At the r2SCAN+rVV10 level, a Cl atom (in Cl2MoO; bonded to Mo) of reacted MoOCl4 (split into Cl2MoO (on Co and Si), Cl (on Si) and Cl (on Co and Si)) on CoSi2(111) without adsorbates, its outer trilayer consisting of one Co plane between two Si planes (coverage 0.91 per nm²) (remark: other products may be lower) shows a bond length Cl-Mo of 2.29 Å and a height above the adsorbate-free surface's top heavy atom of 3.2 Å.